compound  space group  system  theory  result
monoclinic MgTiNb2O8  No. 5  V_Nb^{×} defect (4-fold site), supercell of 24 atoms  DFT (r2SCAN)  average nearest-neighbor outward relaxation at the defect site 0.422 Å; largest displacement of a host atom 0.575 Å
orthorhombic La7Ni16  No. 42  Co_Ni defect (6-fold site), 1 out of 32  r²SCAN+rVV10  energy of substitution 0.8 eV